1. Hf2 O1 in Pnnm, no. 58: DFT (r2SCAN) G 119 GPa, Young's modulus (Y) 293 GPa
2. Ag2BeSiS4 in Pc, carriers: electrons: HSE06 with spin-orbit coupling where it matters, at 300 K electron density-of-states effective mass (HSE06) 0.27 m_e
3. Mg2ZnAl3 in P63/mmc: phonons alone in r2SCAN, at 300 K electron λ_mfp (300 K, r2SCAN) 10.0 nm
4. Ba2 Ga3 Sn1 in P3m1, no. 156: DFT (r2SCAN) ρ 5.48 g/cm^3, decomposition energy ΔEd (compound minus competing phases) 25 meV per atom, cohesive energy per atom 3.27 eV/atom, density of states at the Fermi energy 0.33 per eV per atom